Simulation summary

Within DFT (PBEsol), the band of the antisymmetric N-H stretch of weakly hydrogen-bonded NH2 bonded to Al (6 modes per cell) on AlN(10-10) with all Al on-top sites singly occupied by NH₂ and all N on-top sites by H (0.9 nm² cell) is found to have a harmonic wavenumber (intensity-weighted mean) of 3466 cm-1.

Within HSE06 at r2SCAN's lattice, Nb on Hf's site next to interstitial H in monoclinic HfO2 (P21/c) (charge +1, C1 symmetry, local vibrational mode: the 2nd highest of 2, a bend or wag of H across its bond to O) is found to have a harmonic wavenumber of 990 cm-1.

Within DFT (PBEsol), the band of the Si-H stretch of SiH bonded to three N (9 modes per cell) on β-Si3N4(0001) with 6.0 Si-H and 6.0 NH per nm² (1.5 nm² cell) (remark: such values missed their lab check in r2SCAN+rVV10) is found to have a harmonic wavenumber (intensity-weighted mean) of 2146 cm-1.

Within PBEsol at r2SCAN's lattice, a defect pair of an Y atom occupying a Zr lattice site and a H interstitial in ordered Hf₀.₅Zr₀.₅O₂ (Pc) (polar orthorhombic phase, Hf and Zr in alternate (001) planes, charge 0, C1 symmetry, local vibrational mode: the 3rd highest of 3, a bend or wag of H across its bond to O) (remark: may lie within the host's longitudinal optical band) is found to have a harmonic wavenumber of 814 cm-1.

Within RPBE at r2SCAN's lattice, C on O's site in alpha-Al2O3 (R-3c) (charge 0, C2 symmetry, local vibrational mode: the only one) (remark: its lab check passed, but had no case like this; may lie within the host's longitudinal optical band) is found to have a harmonic wavenumber of 912 cm-1.

gaseous ZnCl2⁺ (doublet, cation of: zinc dichloride) was studied in ωB97X-D3(BJ), where its harmonic wavenumber (mode 1 of 4 in ascending order) equals 67 cm-1, its harmonic wavenumber (mode 2 of 4 in ascending order) equals 75 cm-1, its harmonic wavenumber (mode 3 of 4 in ascending order) equals 230 cm-1 and its harmonic wavenumber (mode 4 of 4 in ascending order) equals 498 cm-1.

A gain peak (mostly the antisymmetric deformation of CH3 bonded to Si) in the infrared difference spectrum (after less before, reacting groups only, field normal to the surface, 20 cm-1 line width) of the step O-H* + SiMe3(OEt) → O-SiMe3* + EtOH on OH-terminated amorphous SiO₂ (4.1 OH nm⁻²) (1.5 nm² cell) was studied in r2SCAN+rVV10 (remark: such values missed their lab check in r2SCAN+rVV10; one small patch, and a learned potential made the glass; the product may have lower forms), where its harmonic wavenumber equals 1450 cm-1.

The band of the C-H stretch of CH2 bonded to C and N (the lower in wavenumber of 2 such; one mode per cell) at the reacting site after the step O-H* + Hf(NEtMe)4 → O-Hf(NEtMe)3* + HNEtMe on (OH + H)/Si(100)-(2×1) with one pair on every dimer and all pairs oriented alike along the row (1.2 nm² cell) was studied in r2SCAN+rVV10 (remark: the product may have lower forms), where its harmonic wavenumber equals 2933 cm-1, its anharmonic wavenumber (Morse estimate) equals 2795 cm-1 and its harmonic wavenumber with D in place of H equals 2139 cm-1.

Within r2SCAN meta-GGA, Al on Ga's site next to interstitial O in InGaZnO4 (P2/m) (Ga and Zn ordered in rows, charge +2, C1 symmetry, local vibrational mode: the 5th highest of 5, mostly of atoms other than the defect's O and Al) (remark: its lab check passed, but had no case like this; may lie within the host's longitudinal optical band) is found to have a harmonic wavenumber of 719 cm-1 and a harmonic wavenumber (¹⁸O in place of ¹⁶O at the defect's O) of 717 cm-1.

Within ωB97X-D3(BJ), gaseous InHF2⁻ (doublet, anion of: difluorohydridoindium) is found to have a harmonic wavenumber (mode 1 of 6 in ascending order) of 146 cm-1, a harmonic wavenumber (mode 2 of 6 in ascending order) of 438 cm-1, a harmonic wavenumber (mode 3 of 6 in ascending order) of 453 cm-1, a harmonic wavenumber (mode 4 of 6 in ascending order) of 460 cm-1, a harmonic wavenumber (mode 5 of 6 in ascending order) of 472 cm-1 and a harmonic wavenumber (mode 6 of 6 in ascending order) of 1524 cm-1.

gaseous Mo(NH2) (name: amidomolybdenum) was studied in ωB97X-D3(BJ) (remark: a structure keeps a stray imaginary mode), where its harmonic wavenumber (mode 2 of 6 in ascending order) equals 584 cm-1, its harmonic wavenumber (mode 3 of 6 in ascending order) equals 636 cm-1, its harmonic wavenumber (mode 4 of 6 in ascending order) equals 1556 cm-1, its harmonic wavenumber (mode 5 of 6 in ascending order) equals 3577 cm-1 and its harmonic wavenumber (mode 6 of 6 in ascending order) equals 3669 cm-1.

The band of the Ge-H stretch of GeH bonded to Ge and two Si (one mode per cell) at the reacting site after the step Si-H* + MoO2Cl2 → Si-MoO2Cl* + HCl on Si₀.₅Ge₀.₅(100)-(2×1) at 1 ML H coverage (one H on each dimer atom) (1.2 nm² cell) was studied in rev-vdW-DF2 (remark: one random arrangement of the alloy; the product may have lower forms), where its harmonic wavenumber equals 2014 cm-1.